* Zn2Al2S5 [P21], put: acceptor, on: cation, density: 19, kelvin: 700, level: hse06-edges, depth: 2.2: py-sc-fermi, on r2SCAN's energies with HSE06's band edges (remark: or more, with a chosen level of 2.2 eV) Fermi energy E_F above the valence band maximum at 700 K 1.83 eV